Calculated properties

DFT-PBEsol predicts that HgSc4As4S in R3m has a volume of 27.2 Å³/atom.

DFT (r2SCAN) gives rhombohedral barium calcium germanide (BaCa₃Ge₈) in R32 (-3% [0001] uniaxial strain) a volume of 24.3 Å³/atom.